Within LDA, h-BN (+2.4% [11-20]/[0001] shear strain) is found to have a strain-induced change in total energy of 0.099 meV/atom and a τ of 0.145 GPa. 15R-SiC (R3m) ((11-20) plane strained biaxially by +0.8%) was studied in non-SCC DFTB (tight binding), where its strain-induced change in total energy equals 2.037 meV/atom and its mean biaxial stress (tension positive) equals 3.751 GPa. trigonal Nb2Li2Se3S (P3m1) (uniaxial strain ε = +1.5% along [11-20]) was studied in r2SCAN, where its strain-induced change in total energy equals 1.834 meV/atom and its applied uniaxial stress (σ > 0 for tension) equals 2.192 GPa. Within r2SCAN+rVV10, monoclinic PdSeO3 (P21/m) ((001) plane strained biaxially by -0.8%) is found to have a strain-induced change in total energy of 0.271 meV/atom and a mean biaxial stress (tension positive) of -0.319 GPa. C40 MoSi2 ((10-10) plane strained biaxially by +2.4%, remaining dimensions unchanged) was studied in PET-OMat-S+D3(BJ) (machine-learned potential), where its strain-induced change in total energy equals 24.20 meV/atom and its mean biaxial stress (tension positive) equals 11.60 GPa. triclinic Tl2SiSe3 (P-1) ((001) plane strained biaxially by -0.8%) was studied in SevenNet-0 (machine-learned potential), where its strain-induced change in total energy equals 0.216 meV/atom and its mean biaxial stress (tension positive) equals -0.120 GPa. tetragonal ScSbSe (P4/nmm) (uniaxial strain ε = +4.5% along [001]) was studied in HISS+SOC (remark: doubtful), where its strain-induced change in total energy equals 15.43 meV/atom. Within MACE-MPA-0 (machine-learned potential), trigonal Sn3Ge8Pb (P3m1) ((11-20) plane strained biaxially by -1.5%) is found to have a strain-induced change in total energy of 3.936 meV/atom and a mean biaxial stress (tension positive) of -1.551 GPa. Within MACE-MPA-0 (machine-learned potential), trigonal AlIn5As2Sb4 (P3m1) ((0001) plane strained biaxially by -1%) is found to have a strain-induced change in total energy of 1.833 meV/atom and a mean biaxial stress (tension positive) of -0.904 GPa. monoclinic Pb2Au2LiNaTe4 (P2) (-3% [100] uniaxial strain, lateral dimensions fixed) was studied in r2SCAN, where its strain-induced change in total energy equals 4.103 meV/atom and its applied uniaxial stress (σ > 0 for tension) equals -1.411 GPa. Within PBEsol, rhombohedral ZnBeS2 (R3m) ((0001) plane strained biaxially by +0.8%) is found to have a strain-induced change in total energy of 0.915 meV/atom and a mean biaxial stress (tension positive) of 1.386 GPa. ZnAsS3 (C2/m) (+1.5% biaxial strain in the (001) plane) was studied in PBEsol+D3(BJ), where its strain-induced change in total energy equals 3.703 meV/atom and its mean biaxial stress (tension positive) equals 2.131 GPa.